Within GW (G0W0@PBEsol), B2PAs [R3m] (+2.4% biaxial strain in the (10-10) plane) is found to have a computed energy band gap of 1.4 eV.
Within MACE-MPA-0 (machine-learned potential), LiIr2CuO6 [R3] (remark: without LO-TO splitting) is found to have a highest Γ-point phonon frequency of 576 cm⁻¹.